Calculations on NbIn2 (P4/mmm) with HSEsol yield a Debye temperature ΘD from the average sound velocity of 243.4 K.
With PET-OMAD-S (machine-learned potential), we obtain for In3AlN2SbP (Cm) a Debye temperature ΘD from the average sound velocity of 281.5 K.
With PBEsol, we obtain for K4HClBr2 (P2/m) a Debye temperature ΘD from the average sound velocity of 201.8 K.
Calculations on NiAuIn (Imma) with HSE06 yield a Debye temperature ΘD from the average sound velocity of 253.8 K.
With PET-OMat-S (machine-learned potential), we obtain for Ni4MnCu3 (Fmm2) a Debye temperature ΘD from the average sound velocity of 414.0 K.
With PBEsol, we obtain for ZrNbAl6 (Cmmm) a Debye temperature ΘD from the average sound velocity of 617.3 K.
With HSE06, we obtain for HfNbInAl (P4mm) a Debye temperature ΘD from the average sound velocity of 342.6 K.
With PBEsol, we obtain for Hf2N2Se (P6_3/mmc) a Debye temperature ΘD from the average sound velocity of 368.5 K.